Relaxed structures from a DFT study of an adatom of Ti on free-standing monolayer WSe2 (2H) under 2% biaxial tension

They can include metastable forms and reference structures, such as a clean host or a free molecule. Learned potentials proposed many of the starting structures, and made any amorphous part.

A slab (Se72TiW36, net moment 2 μB), relaxed in HSE06:
109
Lattice="20.1177 0 0 -10.0589 17.4225 0 0 0 19" pbc="T T F"
Se 10.059 1.938 7.046
Se 8.383 4.84 7.045
Se 11.734 4.84 7.045
Se -3.354 7.745 7.045
Se 3.353 7.745 7.045
Se 6.708 7.742 7.046
Se 10.058 7.741 7.045
Se 13.409 7.742 7.046
Se -5.028 10.645 7.045
Se -1.677 10.647 7.043
Se 1.676 10.647 7.043
Se 5.027 10.645 7.045
Se 0 13.55 7.043
Se -1.674 16.454 7.045
Se 1.674 16.454 7.045
Se 0 1.926 7.12
Se 3.364 1.942 7.056
Se 6.708 1.938 7.055
Se 13.409 1.937 7.055
Se 16.753 1.942 7.056
Se -1.681 4.839 7.061
Se 1.681 4.839 7.061
Se 5.032 4.84 7.055
Se 15.085 4.84 7.055
Se 0 7.741 7.051
Se 8.383 10.643 7.055
Se 11.734 10.643 7.055
Se -6.708 13.546 7.061
Se 6.708 13.546 7.061
Se 10.059 13.538 7.056
Se -3.355 13.551 7.051
Se 3.354 13.551 7.051
Se -8.391 16.459 7.12
Se -5.027 16.458 7.06
Se 5.027 16.458 7.061
Se 8.391 16.459 7.12
W 3.389 0.032 8.709
W 10.059 0 8.683
W 16.728 0.032 8.71
W 1.722 2.918 8.71
W 5.034 2.906 8.698
W 8.387 2.908 8.685
W 11.73 2.908 8.685
W 15.083 2.906 8.698
W 18.395 2.918 8.71
W -3.358 5.819 8.689
W 0 5.81 8.695
W 3.357 5.819 8.689
W 6.712 5.809 8.685
W 10.059 5.807 8.683
W 13.405 5.809 8.685
W -5.031 8.71 8.683
W -1.679 8.714 8.683
W 1.678 8.714 8.683
W 5.03 8.71 8.683
W 8.383 8.704 8.685
W 11.734 8.704 8.685
W -6.698 11.605 8.689
W -3.351 11.611 8.683
W 0 11.615 8.681
W 3.351 11.611 8.683
W 6.697 11.605 8.689
W 10.059 11.609 8.698
W -5.028 14.517 8.695
W -1.673 14.518 8.683
W 1.672 14.518 8.683
W 5.027 14.517 8.695
W 8.392 14.471 8.71
W 11.725 14.471 8.71
W -3.341 17.42 8.689
W 3.34 17.42 8.689
W 0 0 8.769
Se 6.721 1.937 10.325
Se 10.059 1.936 10.321
Se 13.396 1.937 10.325
Se -0.001 2.021 10.347
Se 8.386 4.841 10.323
Se 11.732 4.841 10.323
Se -1.691 4.866 10.333
Se 1.69 4.865 10.333
Se 5.038 4.851 10.325
Se 15.079 4.851 10.325
Se 6.706 7.743 10.322
Se 10.059 7.739 10.323
Se 13.411 7.743 10.321
Se -3.355 7.753 10.323
Se 0 7.753 10.321
Se 3.355 7.753 10.323
Se -5.022 10.64 10.323
Se -1.675 10.648 10.32
Se 1.674 10.648 10.32
Se 5.022 10.64 10.323
Se 8.376 10.633 10.325
Se 11.741 10.633 10.325
Se -6.69 13.525 10.333
Se -3.345 13.545 10.321
Se 0 13.548 10.32
Se 3.344 13.545 10.322
Se 6.69 13.525 10.333
Se -8.308 16.411 10.347
Se 8.309 16.412 10.346
Se -5 16.453 10.333
Se -1.667 16.451 10.323
Se 1.667 16.451 10.323
Se 4.999 16.453 10.333
Se 3.38 1.951 10.356
Se 16.738 1.951 10.356
Se 10.059 13.52 10.356
Ti 0 -0.001 11.957

A slab (Se72TiW36, charge +2, net moment 2 μB), relaxed in rev-vdW-DF2:
109
Lattice="20.2228 0 0 -10.1114 17.5135 0 0 0 19" pbc="T T F"
Se 0 1.949 7.131
Se 10.112 1.949 7.065
Se 3.379 1.951 7.089
Se 6.743 1.951 7.075
Se 13.48 1.951 7.075
Se 16.844 1.95 7.09
Se -1.693 4.859 7.088
Se 1.692 4.859 7.088
Se 5.061 4.863 7.076
Se 8.429 4.865 7.064
Se 11.795 4.865 7.064
Se 15.161 4.863 7.075
Se -3.374 7.782 7.068
Se 0 7.774 7.074
Se 3.374 7.781 7.068
Se 6.744 7.781 7.065
Se 10.111 7.78 7.064
Se 13.478 7.782 7.065
Se -5.059 10.7 7.068
Se -1.687 10.701 7.066
Se 1.687 10.701 7.066
Se 5.059 10.7 7.068
Se 8.43 10.697 7.075
Se 11.793 10.698 7.075
Se -6.748 13.618 7.088
Se -3.377 13.625 7.074
Se 0 13.623 7.066
Se 3.378 13.625 7.074
Se 6.748 13.617 7.087
Se 10.111 13.61 7.089
Se -8.423 16.538 7.13
Se -5.056 16.548 7.088
Se -1.685 16.544 7.068
Se 1.685 16.544 7.068
Se 5.057 16.548 7.089
Se 8.423 16.538 7.13
W 6.752 0.006 8.736
W 10.112 0.004 8.726
W 13.471 0.006 8.736
W 5.067 2.925 8.747
W 8.431 2.924 8.728
W 11.792 2.924 8.728
W 15.156 2.925 8.746
W 0 5.833 8.743
W 3.381 5.843 8.737
W 6.749 5.839 8.728
W 10.112 5.837 8.725
W 13.474 5.839 8.728
W 16.841 5.844 8.736
W 8.428 8.748 8.728
W 11.794 8.749 8.728
W -1.688 8.755 8.727
W 1.688 8.755 8.727
W 5.06 8.753 8.726
W 15.163 8.754 8.726
W -3.373 11.673 8.727
W 0 11.675 8.723
W 3.373 11.673 8.727
W 6.741 11.662 8.736
W 10.111 11.662 8.746
W 13.482 11.662 8.736
W -5.059 14.596 8.743
W -1.685 14.597 8.727
W 1.684 14.597 8.727
W 5.059 14.596 8.742
W 0.001 -0.002 8.781
W 3.397 0.025 8.766
W 16.826 0.024 8.766
W 1.72 2.929 8.766
W 18.502 2.929 8.766
W 8.434 14.557 8.765
W 11.788 14.558 8.765
Se 10.112 1.948 10.388
Se 0 2.009 10.405
Se 3.406 1.965 10.426
Se 6.762 1.951 10.397
Se 13.461 1.952 10.396
Se 16.817 1.966 10.426
Se -1.703 4.896 10.406
Se 1.702 4.896 10.406
Se 5.072 4.879 10.396
Se 8.432 4.867 10.388
Se 11.791 4.868 10.388
Se 15.151 4.879 10.396
Se -3.376 7.793 10.39
Se 0 7.791 10.389
Se 3.376 7.793 10.39
Se 6.744 7.781 10.388
Se 10.111 7.776 10.388
Se 13.479 7.782 10.388
Se -5.05 10.693 10.39
Se -1.684 10.703 10.384
Se 1.684 10.703 10.384
Se 5.05 10.692 10.389
Se 8.421 10.681 10.396
Se 11.801 10.681 10.396
Se -6.722 13.591 10.405
Se -3.363 13.617 10.389
Se 0 13.619 10.384
Se 3.363 13.617 10.389
Se 6.722 13.589 10.406
Se 10.111 13.581 10.426
Se -8.369 16.507 10.404
Se -5.019 16.539 10.406
Se -1.674 16.539 10.39
Se 1.674 16.539 10.39
Se 5.02 16.538 10.405
Se 8.37 16.507 10.404
Ti -10.112 17.511 11.936

A slab (Se72TiW36, charge +1, net moment 3 μB), relaxed in rev-vdW-DF2:
109
Lattice="20.2228 0 0 -10.1114 17.5135 0 0 0 19" pbc="T T F"
Se 0 1.922 7.138
Se 6.741 1.95 7.062
Se 10.111 1.948 7.053
Se 13.481 1.95 7.062
Se 3.378 1.951 7.071
Se 16.844 1.95 7.071
Se -1.689 4.856 7.074
Se 1.688 4.857 7.074
Se 5.059 4.863 7.062
Se 8.427 4.866 7.053
Se 11.794 4.865 7.053
Se 15.163 4.863 7.062
Se -3.372 7.782 7.055
Se 0 7.776 7.062
Se 3.372 7.782 7.055
Se 6.743 7.782 7.053
Se 10.111 7.782 7.053
Se 13.479 7.782 7.053
Se -5.058 10.701 7.055
Se -1.687 10.702 7.054
Se 1.686 10.702 7.054
Se 5.057 10.701 7.055
Se 8.429 10.7 7.062
Se 11.793 10.7 7.062
Se -6.75 13.623 7.074
Se -3.378 13.625 7.061
Se -0.001 13.622 7.054
Se 3.376 13.625 7.061
Se 6.749 13.622 7.074
Se 10.111 13.612 7.071
Se -5.062 16.547 7.074
Se -1.686 16.542 7.055
Se 1.685 16.542 7.055
Se 5.06 16.547 7.074
Se -8.447 16.552 7.138
Se 8.446 16.552 7.138
W 3.394 0.032 8.747
W 6.75 0.004 8.72
W 10.111 0.002 8.712
W 13.471 0.003 8.72
W 16.827 0.031 8.747
W 1.724 2.924 8.747
W 5.063 2.923 8.73
W 8.43 2.923 8.715
W 11.792 2.923 8.715
W 15.159 2.923 8.73
W 18.498 2.924 8.748
W -0.001 5.835 8.729
W 3.378 5.844 8.721
W 6.747 5.839 8.715
W 10.111 5.838 8.712
W 13.475 5.839 8.715
W 16.844 5.844 8.721
W -1.688 8.756 8.714
W 1.687 8.756 8.714
W 5.058 8.755 8.712
W 8.427 8.75 8.715
W 11.795 8.75 8.715
W 15.164 8.755 8.712
W -3.372 11.674 8.714
W -0.001 11.675 8.711
W 3.371 11.674 8.714
W 6.739 11.665 8.72
W 10.111 11.667 8.73
W 13.483 11.665 8.72
W -5.058 14.596 8.729
W -1.685 14.596 8.714
W 1.684 14.596 8.714
W 5.057 14.595 8.729
W 8.441 14.557 8.747
W 11.781 14.558 8.747
W -0.001 -0.001 8.827
Se 10.111 1.947 10.373
Se 13.465 1.95 10.38
Se -0.001 2.041 10.43
Se 3.4 1.963 10.414
Se 6.757 1.95 10.38
Se 16.822 1.963 10.414
Se -1.702 4.89 10.389
Se 1.701 4.89 10.389
Se 5.067 4.877 10.38
Se 8.43 4.867 10.374
Se 11.792 4.867 10.374
Se 15.154 4.876 10.38
Se -3.375 7.791 10.374
Se 0 7.791 10.375
Se 3.374 7.791 10.374
Se 6.742 7.783 10.373
Se 10.111 7.778 10.374
Se 13.48 7.783 10.373
Se -5.051 10.695 10.374
Se -1.685 10.703 10.371
Se 1.684 10.703 10.371
Se 5.05 10.695 10.374
Se 8.421 10.686 10.38
Se 11.8 10.686 10.38
Se -6.727 13.594 10.388
Se -3.365 13.617 10.375
Se -0.001 13.62 10.371
Se 3.363 13.618 10.375
Se 6.726 13.594 10.388
Se 10.111 13.587 10.414
Se -8.344 16.493 10.429
Se -5.026 16.541 10.388
Se -1.677 16.54 10.374
Se 1.676 16.54 10.374
Se 5.024 16.541 10.388
Se 8.343 16.493 10.428
Ti 10.111 17.511 11.947

A slab (Se72TiW36), relaxed in rev-vdW-DF2:
109
Lattice="20.2228 0 0 -10.1114 17.5135 0 0 0 19" pbc="T T F"
Se 3.368 1.945 7.108
Se 6.741 1.944 7.11
Se 10.111 1.943 7.11
Se 13.484 1.945 7.108
Se -0.003 1.983 7.088
Se 16.855 1.983 7.088
Se -1.685 4.874 7.11
Se 1.694 4.863 7.113
Se 5.059 4.868 7.108
Se 8.426 4.869 7.108
Se 11.794 4.868 7.108
Se 15.158 4.863 7.113
Se -3.373 7.785 7.114
Se 0.003 7.785 7.114
Se 3.374 7.79 7.112
Se 6.744 7.794 7.118
Se 10.109 7.794 7.118
Se 13.478 7.79 7.112
Se -5.059 10.705 7.123
Se -1.685 10.701 7.115
Se 1.688 10.705 7.123
Se 5.062 10.72 7.132
Se 8.426 10.722 7.137
Se 11.79 10.72 7.132
Se -6.749 13.617 7.133
Se -3.371 13.618 7.117
Se 0.001 13.618 7.117
Se 3.378 13.617 7.133
Se -8.402 16.492 7.104
Se -5.053 16.534 7.118
Se -1.685 16.538 7.114
Se 1.682 16.534 7.118
Se 5.032 16.492 7.104
Se 8.426 16.513 7.169
Se 6.82 13.688 7.264
Se 10.033 13.688 7.264
W 0.023 0.038 8.712
W 16.829 0.038 8.712
W 3.367 0 8.765
W 6.742 -0.001 8.772
W 10.11 -0.001 8.772
W 13.486 0 8.765
W -1.685 2.937 8.766
W 1.692 2.916 8.767
W 5.056 2.921 8.765
W 8.426 2.922 8.765
W 11.796 2.921 8.765
W 15.16 2.916 8.767
W 0.003 5.837 8.77
W 3.376 5.843 8.769
W 6.742 5.839 8.768
W 10.11 5.839 8.768
W 13.476 5.843 8.769
W 16.85 5.837 8.77
W -1.685 8.754 8.772
W 1.687 8.754 8.774
W 5.054 8.758 8.777
W 8.426 8.763 8.782
W 11.799 8.758 8.777
W 15.166 8.754 8.774
W -6.736 11.675 8.79
W -3.367 11.672 8.776
W -0.003 11.672 8.776
W 3.365 11.675 8.79
W 6.74 11.656 8.81
W 10.112 11.656 8.81
W -8.397 14.594 8.82
W -5.051 14.589 8.78
W -1.685 14.593 8.773
W 1.681 14.589 8.78
W 5.026 14.594 8.82
W 8.426 14.735 9.032
Se 3.382 1.943 10.424
Se 6.743 1.948 10.423
Se 10.11 1.948 10.423
Se 13.471 1.943 10.424
Se -1.685 4.877 10.429
Se 1.695 4.869 10.423
Se 5.059 4.865 10.425
Se 8.426 4.865 10.425
Se 11.793 4.865 10.425
Se 15.157 4.869 10.423
Se -3.371 7.781 10.429
Se 0.001 7.781 10.429
Se 3.371 7.782 10.432
Se 6.74 7.779 10.431
Se 10.112 7.779 10.431
Se 13.481 7.782 10.432
Se -5.047 10.696 10.437
Se -1.685 10.697 10.433
Se 1.676 10.696 10.437
Se -3.364 13.619 10.434
Se -0.007 13.619 10.434
Se -5.06 16.544 10.429
Se -1.685 16.541 10.43
Se 1.69 16.544 10.429
Se -8.454 16.561 10.428
Se 5.084 16.56 10.428
Se 0.002 1.982 10.468
Se 16.851 1.982 10.468
Se 5.039 10.687 10.452
Se 8.426 10.688 10.466
Se 11.813 10.687 10.451
Se -6.71 13.614 10.461
Se 3.339 13.614 10.461
Se 6.66 13.573 10.494
Se 10.193 13.573 10.494
Ti 18.538 -0.001 10.713
Se 8.426 15.575 11.912
